Computed values

According to DFT (r2SCAN), ordered SnSi1.5Ge0.5C2 in R3m, no. 160 (remark: without LO-TO splitting) has a highest optical phonon frequency at Γ of 813 cm⁻¹.
According to MACE-MPA-0 (machine-learned potential), ZrV2O4 in Imma (remark: without LO-TO splitting) has a highest optical phonon frequency at Γ of 627 cm⁻¹.
At the DFT (PBEsol) level, KAsTe2 in R3m (remark: without LO-TO splitting) shows a highest optical phonon frequency at Γ of 186 cm⁻¹.
At the DFT (PBEsol) level, LiCu3 in Pm-3m, no. 221 (shear strain of +2.4% between the [110] and [001] directions) (remark: without LO-TO splitting) shows a highest optical phonon frequency at Γ of 447 cm⁻¹.
At the DFT (r2SCAN) level, ordered CaAs0.25P2.75 in P1, no. 1 ((100) in-plane biaxial strain of -1%) (remark: without LO-TO splitting) shows a highest optical phonon frequency at Γ of 476 cm⁻¹.
At the DFT (PBEsol) level, MgHfF6 in Fm-3m, no. 225 (remark: without LO-TO splitting) shows a highest optical phonon frequency at Γ of 658 cm⁻¹.
At the DFT (r2SCAN) level, Cs2Na2HfSe3S in P1, no. 1 (remark: without LO-TO splitting) shows a highest optical phonon frequency at Γ of 367 cm⁻¹.
At the rigid-ion Morse (force field) level, thortveitite-type Sc2Ge2O7 (remark: without LO-TO splitting) shows a highest optical phonon frequency at Γ of 1054 cm⁻¹.
At the PET-OMAD-S (machine-learned potential) level, ordered Mg0.75Hg0.25O in P3m1, no. 156 (remark: without LO-TO splitting) shows a highest optical phonon frequency at Γ of 632 cm⁻¹.
At the SevenNet-0+D3(BJ) (machine-learned potential) level, ZnSnSb2 in I-42d, no. 122 (remark: without LO-TO splitting) shows a highest optical phonon frequency at Γ of 190 cm⁻¹.
At the DFT (PBEsol) level, VAu4 in I4/mmm, no. 139 ((001) in-plane biaxial strain of -1.5%) (remark: without LO-TO splitting) shows a highest optical phonon frequency at Γ of 250 cm⁻¹.
According to PET-MAD-S 1.6+D3(BJ) (machine-learned potential), TeI3 in Cm (on the lattice of TeBr3) (remark: without LO-TO splitting) has a highest optical phonon frequency at Γ of 199 cm⁻¹.
At the DFT (r2SCAN) level, ordered Cd0.25Mg0.75Te in Pmm2, no. 25 (remark: without LO-TO splitting) shows a highest optical phonon frequency at Γ of 275 cm⁻¹.
According to DFT (LDA), HgP2 in P-3m1, no. 164 (remark: doubtful: it relaxed to a cell whose proportions differ from the given one's by over 8%; without LO-TO splitting) has a highest optical phonon frequency at Γ of 519 cm⁻¹.
According to SevenNet-l3i5 (machine-learned potential), Sb3Se2 in R-3m (remark: without LO-TO splitting) has a highest optical phonon frequency at Γ of 163 cm⁻¹.
According to rVV10, InSnS3 in P-31m, no. 162 (at the lattice parameters of InGeS3) (remark: without LO-TO splitting) has a highest optical phonon frequency at Γ of 346 cm⁻¹.
At the PET-OMAD-S (machine-learned potential) level, AuSn2Sb in R-3m (+3% biaxial strain in the (0001) plane, other dimensions held) (remark: without LO-TO splitting) shows a highest optical phonon frequency at Γ of 105 cm⁻¹.
According to MACE-MPA-0 (machine-learned potential), ordered In0.25Ga0.75Sb0.25As0.75 in Pm, no. 6 (remark: without LO-TO splitting) has a highest optical phonon frequency at Γ of 234 cm⁻¹.
According to DFT (PBEsol), LaInF6 in Fm-3m, no. 225 ((001) in-plane biaxial strain of +1%) (remark: without LO-TO splitting) has a highest optical phonon frequency at Γ of 563 cm⁻¹.
According to SevenNet-0 (machine-learned potential), Nb2Ta2CN2 in Imm2, no. 44 (remark: without LO-TO splitting) has a highest optical phonon frequency at Γ of 544 cm⁻¹.
At the hybrid DFT (HSE06) level, Sn3NiN in Cmcm, no. 63 (remark: without LO-TO splitting) shows a highest optical phonon frequency at Γ of 302 cm⁻¹.
At the hybrid DFT (HSE06) level, CsIrSe2 in P6_3/mmc, no. 194 (remark: without LO-TO splitting) shows a highest optical phonon frequency at Γ of 226 cm⁻¹.
At the PET-OMAD-S (machine-learned potential) level, TaNb2Mo2Rh in I4mm, no. 107 (remark: without LO-TO splitting) shows a highest optical phonon frequency at Γ of 254 cm⁻¹.
According to DFT (r2SCAN), ordered Ga0.75Al0.25P0.5Sb0.5 in R3m, no. 160 (under uniaxial strain of +1.2% in the [11-20] direction) (remark: without LO-TO splitting) has a highest optical phonon frequency at Γ of 430 cm⁻¹.